Cu<sub>9</sub>LaSr<sub>2</sub> (R-3m); DFT-r2SCAN; mean Bader basin volume (Sr) 17.9 Å³; mean Bader basin volume (La) 21.6 Å³; mean Bader basin volume (Cu) 16.6 Å³
La3Co2Sn7 (Cmmm); DFT-r2SCAN (remark: metallic, and in good metals electrons carry most of the heat); bulk over shear modulus 1.82; longitudinal sound speed 4.08 km/s; transverse sound speed 2.30 km/s; mean sound speed 2.56 km/s; Debye temperature 262 K; minimum lattice thermal conductivity 0.57 W/(m K)
Sc2Zr4In3 (C2/m); DFT-r2SCAN; elastic constant (C46) 11.4 GPa
NaPuSiS4 (P-1); DFT-HSE06; theoretical least direct gap 2.87 eV
(C<sub>4</sub>H<sub>10</sub>O<sub>2</sub>N)Cl·H<sub>2</sub>O (P1); r2SCAN+rVV10; mean Bader basin volume (C) 7.7 Å³; mean Bader basin volume (H) 4.6 Å³; mean Bader basin volume (O) 16.6 Å³; mean Bader basin volume (N) 12.2 Å³; mean Bader basin volume (Cl) 33.1 Å³
Sn<sub>3</sub>Au<sub>4</sub>AgBa<sub>2</sub> (P-4m2); DFT-r2SCAN; formation energy -0.60 eV/atom
Y2CoGa3 (Cm); DFT-r2SCAN; states at the Fermi level per eV per atom of its element (Y 4d) 0.56; states at the Fermi level per eV per atom of its element (Co 3d) 0.67; states at the Fermi level per eV per atom of its element (Ga 4s) 0.020; states at the Fermi level per eV per atom of its element (Ga 4p) 0.22
Ti4SnGeN2 (P-6m2); DFT-r2SCAN; interband ε2 (0.5 eV) 55; interband ε2 (0.75 eV) 55; interband ε2 (1 eV) 32; interband ε2 (1.25 eV) 20; interband ε2 (1.5 eV) 19; interband ε2 (2 eV) 19
Sc2CO (C2/c); DFT-r2SCAN; elastic constant (C11) 371 GPa; elastic constant (C12) 74.4 GPa; elastic constant (C13) 92.2 GPa; elastic constant (C22) 374 GPa; elastic constant (C23) 93.0 GPa; elastic constant (C33) 312 GPa
C<sub>18</sub>H<sub>12</sub>N<sub>4</sub>O<sub>4</sub> (P-1); DFT-r2SCAN; r2SCAN gap without the coupling 3.28 eV
CoLa<sub>6</sub>I<sub>10</sub> (P-1); r2SCAN+rVV10; mean Bader basin volume (La) 25.0 Å³; mean Bader basin volume (Co) 32.1 Å³; mean Bader basin volume (I) 50.8 Å³
Ba2Ca3Mg2 (Cmmm); DFT-r2SCAN; density 2.45 g/cm³
Pt<sub>4</sub>MgSr<sub>2</sub>Si<sub>3</sub> (P-4m2); DFT-r2SCAN; shear modulus 30.4 GPa; Young's modulus 83.9 GPa; Poisson ratio 0.38; density 9.34 g/cm³; hydrostatic bulk modulus 115 GPa; universal anisotropy index 1.5
Ba2Zn4In3Ge (P-4m2); DFT-r2SCAN; reflectance (450 nm) 54 %; reflectance (550 nm) 54 %; reflectance (633 nm) 56 %; reflectance (650 nm) 56 %
CrBeRbTe<sub>3</sub> (Cmcm); r2SCAN+rVV10; states at Fermi level with spin-orbit coupling 0.14 per eV per atom
Ga<sub>2</sub>Mg<sub>3</sub>S<sub>6</sub> (R3); DFT-r2SCAN; electron mass (in the ab plane) 0.39 m_e; electron mass (along c) 0.42 m_e